RbSm3F10 (space group Fm-3m), at 300 K
functional: DFT-r2SCAN
cubic forces at classical thermal displacements percent of harmonic: 19
four phonon percent of heat carrying phonons scattering: 10
tunnelling percent of conductivity: 15